First-principles data

Within r²SCAN, MgZnSn (100) (F-43m) is found to have a work function φ of 3.94 eV. An Al vacancy (V$_{Al}$) in aluminum tantalate (Pbcn) was studied in the study of a defect (r2SCAN, against HSE06's band edges), where its defect formation energy for a midgap Fermi level, minimized over the allowed atomic chemical potentials equals 1.94 eV and its E$_{form}$ (lowest-energy defect site, midgap E$_{F}$, growth conditions favouring the defect) equals 1.94 eV. ZrNiGe$_{2}$ (111) (Pbam) (spin polarization neglected) was studied in r²SCAN, where its specific surface energy equals 1.51 J m⁻². tetraindium tritelluride (Pnnm) was studied in r2SCAN+rVV10, where its density ρ equals 6.19 g/cc, its ΔE vs. competing phases equals -2 meV per atom and its E$_{coh}$ equals 2.94 eV/atom. Mg3TeO6 (R-3) was studied in GLLB-SC, where its computed difference between the direct and fundamental band gaps (GLLB-SC) equals 0.19 eV. Zr$_{4}$Ir$_{2}$N (111) (Fd-3m) was studied in the study of adsorption in HSE06+D4 (starting from r2SCAN's structures), where its ΔE$_{ads}$ of H (HSE06-D4) equals -1.30 eV. ScTi$_{2}$N$_{3}$ (Immm) was studied in r²SCAN, where its magnetization M equals 0.00 μ_B/atom. Within PBEsol, Sr$_{2}$V$_{5}$O$_{9}$ (P4/mmm) is found to have a magnetization M of 0.00 μ_B/atom. Within r²SCAN, In$_{2}$SnTe (P4/nmm) is found to have a density ρ of 6.47 g/cc, a ΔE vs. competing phases of 214 meV per atom, an E$_{coh}$ of 2.61 eV/atom and an electronic density of states at the Fermi level N(E$_{F}$) of 0.39 per eV per atom. Within the study of adsorption in HSE06+D4 (starting from r2SCAN's structures), PdCu$_{4}$ (122) (P4$_{2}$/m) is found to have a ΔE$_{ads}$ of H (HSE06-D4) of -0.45 eV, an adsorption energy E$_{ads}$ of CO calculated using HSE06 with the D4 dispersion correction of -1.40 eV and an E$_{ads}$(H) − E$_{ads}$(CO) (HSE06+D4) of 0.96 eV. zinc tantalate (Imm2) was studied in HSE06, where its computed E$_{g}$^dir equals 4.54 eV, its bandgap calculated with spin–orbit coupling (SOC) equals 4.42 eV, its density ρ equals 8.01 g/cc and its ΔE vs. competing phases equals 43 meV per atom. In the lab, ZnTa2O6 (Pbcn) shows a band gap of 4.36 eV. Hf$_{3}$FeSi$_{3}$ (001) (C2/m) was studied in r²SCAN, where its specific surface energy equals 1.93 J m⁻². ScIrSi$_{2}$ (Pnma) was studied in r²SCAN, where its E$_{f}$ equals -0.94 eV/atom. Ag$_{3}$BiTe$_{4}$ (I-42m) was studied in the RPA on formation and cohesion (on r2SCAN's orbitals), where its RPA formation energy equals 0.05 eV/atom and its RPA cohesive energy equals 2.41 eV/atom. Within r2SCAN, contact part, FePt$_{8}$Ga$_{7}$Sn$_{8}$ (F-43m) (element: Fe) is found to have a B$_{hf}$ at Fe (Fermi contact term) of 3.3 T. MnGa$_{2}$ (100) (P4/mmm) was studied in r²SCAN, where its specific surface energy equals 1.17 J m⁻².